Calculated properties

r²SCAN+rVV10 gives C5H5Cl2Ru (C2/c) an avg. Bader charge (Ru) of 0.92 e, an avg. Bader charge (C) of -0.11 e, an avg. Bader charge (H) of 0.13 e and an avg. Bader charge (Cl) of -0.51 e. HSE06 hybrid DFT predicts that CdV2(P2O7)2 (P-1) has a theoretical smallest direct gap of 3.06 eV. r2SCAN meta-GGA predicts that TiPd2Pt5 (Pbam, no. 55) has a mean ε2 over 800–2500 nm (interband only, no Drude term) of 74. r2SCAN meta-GGA gives La2C2Bi (C2/c) a number of electrons in occupied 6s states per Bi atom of 1.6, an occupied Bi 6s band centre relative to EF of -10.26 eV, a number of electrons in occupied 6p states per Bi atom of 3.7 and an occupied Bi 6p band centre relative to EF of -1.66 eV. r2SCAN meta-GGA predicts that Ba2Ru3O8 (C2/m, no. 12) has a bulk elastic modulus of 119 GPa. r2SCAN meta-GGA predicts that MgV2O6 (Amm2) has a bulk elastic modulus of 68 GPa. r2SCAN meta-GGA gives SrAuCd (Pnma, no. 62) a wavelength of the dip in reflectivity of 490 nm and a reflectivity at the bottom of the spectral dip of 54 %. r2SCAN meta-GGA predicts that La6Ge2RuS14 (P3, no. 143) has a bulk elastic modulus of 62 GPa. r2SCAN meta-GGA gives RbLiGa2H8 (R-3, no. 148) an E_form of -0.20 eV/atom. r2SCAN meta-GGA predicts that Mg3Al8 (C2/m, no. 12) has an intraband plasma frequency of 8.93 eV, a √⟨v_F²⟩ of 11.9 ×10⁵ m/s, a ρ·λ of 7.70 ×10⁻¹⁶ Ω m², a lowest free-carrier plasma energy of 8.62 eV, a maximum plasma frequency of 9.15 eV and a resistivity–mean free path product along the best axis of 7.42 ×10⁻¹⁶ Ω m². r²SCAN+rVV10 gives Sn3Te2S (Immm, no. 71) a colour parameter L* of 87, an a* of -1, a b* coordinate in CIELAB colour space of 1 and a CIELAB chroma of 2. r2SCAN meta-GGA predicts that BaRh6Sb4 (P-6m2, no. 187) (remark: metallic, and in good metals electrons carry most of the heat) has a bulk-to-shear modulus ratio of 2.78, a P-wave velocity VP of 4.70 km/s, a vt of 2.32 km/s, a vm of 2.60 km/s, a Debye temperature θD of 291 K and a minimal lattice thermal conductivity (k_min) of 0.73 W/m-K. r2SCAN meta-GGA gives CaLa2Ga6 (P6/mmm) an imaginary part of the interband dielectric function at 0.5 eV of 32, an imaginary part of the interband dielectric function at 0.75 eV of 27, an imaginary part of the interband dielectric function at 1 eV of 24, an imaginary part of the interband dielectric function at 1.25 eV of 15, an imaginary part of the interband dielectric function at 1.5 eV of 22 and an imaginary part of the interband dielectric function at 2 eV of 13. r2SCAN meta-GGA predicts that TiAuSi2 (Cmcm, no. 63) has a mean ε2 over 800–2500 nm (interband only, no Drude term) of 28. r2SCAN meta-GGA predicts that SrZnIn (Pnma, no. 62) has a ρλ along the worst axis of 27.4 ×10⁻¹⁶ Ω m². r2SCAN meta-GGA predicts that CaGeO3 (C2/c) has a hole effective mass at 12° from [101] of 2.7 m_e, a hole effective mass along b of 3.7 m_e and a hole effective mass at 7° from [10−1] of 3.9 m_e. r2SCAN meta-GGA gives Co3Pt13 (Amm2, no. 38) an avg. Bader charge (Co) of 0.69 e and an avg. Bader charge (Pt) of -0.16 e. r2SCAN meta-GGA predicts that K4BiPu3O12 (I4/mmm) has an atomic volume of 15.8 Å³ per atom. r2SCAN meta-GGA gives Sr2ZnGe2Si (P63/mmc, no. 194) a solar absorptance αs (opaque) of 54 %, a visible light transmittance of a 10 nm film of 23 %, a width of the hyperbolic region of 0.00 eV and a mean ε2 over 800–2500 nm (interband only, no Drude term) of 7.8. r²SCAN+rVV10 gives Zr3Te4 (P63/m) a bulk elastic modulus of 50 GPa. r2SCAN meta-GGA gives TlGeClF6 (P1, no. 1) an electron DOS effective mass of 0.58 m_e, an effective DOS Nc (T = 300 K) of 1.1e+19 cm⁻³, a mh* of 19 m_e, a mh* (DOS) of 22 m_e, a VB effective density of states at room temperature of 2.6e+21 cm⁻³ and an energy spacing of the two uppermost valence bands of 0.21 eV. r²SCAN+rVV10 predicts that C14H16CuN2O6 (P21/c, no. 14) has an energy above the convex hull of 173 meV atom⁻¹, a cohesive energy (E_coh) of 4.90 eV/atom and a crystallographic density Dx of 1.76 g/cm³. r2SCAN meta-GGA predicts that MgPtZn3 (Cmcm) has a colour parameter L* of 87, an a* of -2, a b* coordinate in CIELAB colour space of 6 and a CIELAB chroma of 7. r2SCAN meta-GGA gives Ca5Au (Pnma, no. 62) a number of electrons in occupied 5d states per Au atom of 9.9 and an occupied Au 5d band centre relative to EF of -4.90 eV. r2SCAN meta-GGA gives Nb5Ir4Pt (P4/mmm, no. 123) a theoretical band-gap energy (incl. SOC) of 0.00 eV. r2SCAN meta-GGA predicts that Zn5Ga3 (P4/mmm, no. 123) has a minimum Zn–Zn interatomic distance of 2.70 Å and a minimum Ga–Ga interatomic distance of 2.79 Å. r²SCAN+U+rVV10 predicts that Mn3Sn5Br16 (Cm, no. 8) has a normalized first moment of the occupied Br 4p projected density of states about the VBM of -2.53 eV. r2SCAN meta-GGA predicts that Y2Ti3Si4 (P21/c) has a normalized volume derivative of the magnetic moment, (V/M)(dM/dV) of 6.40 and an incompressibility K of 116 GPa. r²SCAN+U predicts that SrCo3O6 (C2/m, no. 12) has an energy above the convex hull of 0.0 meV atom⁻¹ and a crystallographic density Dx of 5.03 g/cm³. r²SCAN+rVV10 predicts that C7H20Cl3CoN4O5 (Pc, no. 7) has a me* of 10.00 m_e. r2SCAN meta-GGA gives hexagonal-diamond Ge (P63/mmc) a minimum Ge–Ge interatomic distance of 2.45 Å. r2SCAN meta-GGA gives FeB2 (Pnma, no. 62) a mh* (∥ a) of 0.76 m_e, a c-axis hole mass mh,c of 0.91 m_e and a hole effective mass along b of 1.3 m_e.